Computed values

We ran r2SCAN+rVV10//rev-vdW-DF2 on bond cleavage in N₂O* to yield N₂* and O* on Ru(0001) with an acetylacetonate adlayer of 2.5 ligands nm⁻² (1.59 nm² cell, acac: acetylacetonate) (remark: the same calculation in rev-vdW-DF2 missed its lab check on clean surfaces' barriers) and found that its activation barrier from the adsorbed reactant is 0.17 eV, its reverse activation barrier from the separately adsorbed products is 2.74 eV and its energy of the transition state relative to the gas-phase reactant is -1.49 eV.

When the reaction CH2CH* → CH2* + CH* on Al/Ru-terminated RuAl(110) is calculated with optB88-vdW//rev-vdW-DF2 (remark: the same calculation in rev-vdW-DF2 missed its lab check), the activation barrier from the adsorbed reactant is 1.07 eV.

When CH₃N(CH₃)CH₂CHN(CH₃)CH₃* → CH₃N(CH₃)CH₂CH* + N(CH₃)₂* on the Ni/Si-terminated NiSi(010) surface (b < a < c) is calculated with r2SCAN+rVV10//rev-vdW-DF2 (remark: the same calculation in rev-vdW-DF2 missed its lab check), the activation barrier from the adsorbed reactant is 0.80 eV.

When the reaction MoCp(CO)2(NO)* → MoCp(CO)2* + NO* on Mo(321) precovered with 6.6 CO per nm² (surface cell area 1.67 nm²) is calculated with rev-vdW-DF2 (remark: this method missed its lab check on clean surfaces' barriers; the saddle has no imaginary mode on a rigid slab; the layer rearranges into a higher form than its reference, and a lower one may exist), the activation barrier from the adsorbed reactant is 0.87 eV and the energy of the transition state relative to the gas-phase reactant is -4.13 eV.

We ran optB88-vdW//rev-vdW-DF2 on *HCHO → *CH₂ + *O on Rh(111) predosed with fluorine to 11.9 atoms nm⁻² (surface cell area 1.01 nm²) (remark: the same calculation in rev-vdW-DF2 missed its lab check on clean surfaces' barriers; the barrier may be too high, as the path starts above the reactants' lowest state; the layer rearranges into a higher form than its reference, and a lower one may exist) and found that its activation barrier from the adsorbed reactant is 3.19 eV, its reverse activation barrier from the separately adsorbed products is 1.99 eV, its energy of the transition state relative to the gas-phase reactant is 1.91 eV and its energy of the transition state less that on the clean surface, both relative to the gas is 1.94 eV.

We ran rev-vdW-DF2 on the elementary step CH₃OH* → CH₂OH* + H* on Ir(111) precovered with 1.9 cyclopentadienyl groups per nm² (surface cell area 1.61 nm²) (remark: this method missed its lab check on clean surfaces' barriers; the layer has a lower arrangement that the search missed) and found that its activation barrier from the adsorbed reactant is 0.74 eV and its reverse activation barrier from the separately adsorbed products is 0.98 eV.

When the reaction Ni(iPr-dad)2* → Ni(iPr-dad)* + iPr-dad* on Al/Ni-terminated NiAl(110) precovered with 4.9 C2H5 per nm² (1.64 nm² cell, iPr-dad: 1,4-diisopropyl-1,4-diazabutadiene) is calculated with optB88-vdW//rev-vdW-DF2 (remark: the same calculation in rev-vdW-DF2 missed its lab check on clean surfaces' barriers; a lower path may have been missed), the activation barrier from the adsorbed reactant is 2.37 eV and the energy of the transition state relative to the gas-phase reactant is 1.21 eV.

When the reaction SiH3N(CH3)2* → N(CH3)2* + SiH3* on Si-terminated PtSi(011) (axes b < a < c) precovered with 5.1 F per nm² (surface cell area 1.58 nm²) is calculated with RPBE//rev-vdW-DF2 (remark: the surface itself rearranges; the layer rearranges into a higher form than its reference, and a lower one may exist), the activation barrier from the adsorbed reactant is 1.51 eV.

We ran RPBE//rev-vdW-DF2 on the reaction HfCp2(NH)* → HfCp(NH)* + (Cp)* on Hf/N-terminated HfN(100) (remark: an adsorbate's ring lies on the surface, and has nearly left its metal; the top lies below the separated reactants or products) and found that its activation barrier from the adsorbed reactant is -0.06 eV.